Computed values

According to PET-OMAD-S (machine-learned potential), Ge2N2S [I4/mmm] (remark: without LO-TO splitting) has a maximum zone-center phonon frequency (no LO-TO splitting) of 704 cm⁻¹.
According to MACE-MPA-0 (machine-learned potential), ZrMoN [P4/nmm] (remark: without LO-TO splitting) has a maximum zone-center phonon frequency (no LO-TO splitting) of 543 cm⁻¹.
According to DFT-PBEsol, CaYTeSe [R3m] (remark: without LO-TO splitting) has a maximum zone-center phonon frequency (no LO-TO splitting) of 202 cm⁻¹.
At the DFT-PBEsol level, LuMgNO [P4/mmm] (remark: without LO-TO splitting) shows a maximum zone-center phonon frequency (no LO-TO splitting) of 519 cm⁻¹.